amorphous Al2O3 with 7.2 OH per nm², reaction [C4H10O3P]* + Mo(CO)6 → [C4H10O3P]Mo(CO)5* + CO at a full inhibitor layer of butylphosphonic acid (bound by BuPO3H2 + OH* → PC4H10O3* + H2O; 5.4 per nm²), 1.11 nm² cell, gas at 10 Pa | transition-state theory on rev-vdW-DF2//r²SCAN+rVV10 (remark: not checked against measurements; a higher saddle may lie on the way; from a constrained structure, not a true saddle; one patch of a glass that a learned potential made; the constraint may raise the top; the reference layer relaxed to a lower form; the slab has a lower form; with estimated vibrations) | log₁₀ of the net reaction rate per surface site (s⁻¹) at 150 °C, side reactions ignored -26.1 | log₁₀ of the net reaction rate per surface site (s⁻¹) at 250 °C, side reactions ignored -21.2 | log₁₀ of the net reaction rate per surface site (s⁻¹) at 350 °C, side reactions ignored -17.8